Cd3ZnSe4 (Amm2), +2.4% shear strain between [010] and [100] by DFT (LDA) → strain energy 0.507 meV atom⁻¹, σ_shear 0.260 GPa